* MoSeTe [P63mc, #186], substitutional Sb impurity at the Te site, site fraction 1/8: MACE-MPA-0 (machine-learned potential) (remark: doubtful: it includes the strain energy of another functional's geometry) ΔE_sub 0.85 eV
* In2PSb [P3m1], Te substituting for Sb, 1 in 9: PW91 (remark: doubtful: it includes the strain energy of another functional's geometry) ΔE_sub -0.23 eV